Computed values

rSCAN gives LaAg (space group Pm3̄m) (lattice fixed to that of LaZn) an average DOS within approximately ±0.2 eV of the Fermi level of 0.887 states/eV per atom and a Fermi velocity averaged over the Fermi surface of 5.293 10⁵ m/s.